Calculated properties

monoclinic As4Cu4S3SeSi4 (Pm, no. 6) by HSE06 hybrid DFT -> formation enthalpy -0.35 eV atom⁻¹
rhombohedral B12H12Mg (R-3, no. 148) by r2SCAN meta-GGA -> formation enthalpy -0.27 eV atom⁻¹